{"formula": "diamond cubic Si", "sg": "Fd-3m", "case": "Bi on Si's site next to Te on Si's site, in its lowest form at each charge", "xc": "HSE06", "remark": "the pair may not be bound", "charge-state transition level (3+/+) referenced to the VBM [eV]": 0.09, "pressure coefficient of ε(+3/+1) − EV [meV/GPa]": -8, "d[EC − ε(+3/+1)]/dP [meV/GPa]": -10}
{"formula": "zinc-blende indium(III) phosphide", "sg": "#216", "case": "indium antisite on the phosphorus site, charge -1, spin 1/2, about Cs symmetry, nucleus: In with 3 P at 2.56 to 2.61 Å and 1 In at 2.65 Å, 2.65 Å from the atom with the most spin, mean of 2 alike", "xc": "r2SCAN on HSE06 geometries", "remark": "the isotropic part lacks core polarization; in a test radical the isotropic part was over 25% off the all-electron value", "isotropic part of the ¹¹⁵In hyperfine interaction [MHz]": 148, "anisotropic ¹¹⁵In hyperfine interaction constant b (A∥ = a + 2b) [MHz]": 19.1}
{"formula": "4H-SiC", "sg": "P63mc", "case": "Mg on Si's site next to interstitial H, in its lowest form at each charge", "xc": "HSE06", "remark": "not checked against measurements", "relaxation volume for q = +1, EF at the VBM [Å³]": 9.1, "defect relaxation volume in charge state +1 at EF = E_CBM [Å³]": 9.5, "biaxial strain coefficient of the formation energy ((001) plane, tensile strain positive) in charge state +1, Fermi energy at the valence-band maximum [meV/%]": -295, "rate of change of the formation energy with uniaxial-stress tensile strain along [100], q = +1, Fermi energy at the valence band edge, lowest value over orientations [meV/%]": -119, "formation energy change per unit tensile strain under [100] uniaxial stress, highest value over orientations, q = +1, EF at the valence band maximum [meV/%]": -111}
{"formula": "reaction TiCpCl3* → TiCl3* + (Cp)* on Al-terminated γ-TiAl(110) precovered with 6.6 H per nm²", "case": "surface cell area 1.37 nm²", "xc": "RPBE//rev-vdW-DF2", "remark": "counts from the reactant's rearranged layer; the top may be too high, as its layer is in a higher form than the reactant's; DFT didn't follow the whole path", "transition-state energy referenced to the vapor-phase reactant [eV]": 0.65}